{"formula": "Sr2Hf7O16", "sg": "R-3, no. 148", "xc": "HSE06", "computed electronic band gap [eV]": 6.15}
{"formula": "stibioclaudetite (SbAsO3)", "xc": "r2SCAN+rVV10", "computed electronic band gap [eV]": 3.78}